First-principles data

According to HSE06 + transition-state theory with r2SCAN prefactors, an O vacancy filled by one H in amorphous InGaZnO4 (mean across sites) (remark: a learned potential made the glass; not checked against measurements; in r2SCAN it would probably ionise first at some sites) has a log10(rate/s⁻¹) at T = 100 °C, metal-bound H hopping to another metal by the lowest-barrier path, charge +1 of -12.1, a log10(rate/s⁻¹) at T = 250 °C, metal-bound H hopping to another metal by the lowest-barrier path, charge +1 of -4.8 and a log10(rate/s⁻¹) at T = 400 °C, metal-bound H hopping to another metal by the lowest-barrier path, charge +1 of -0.8.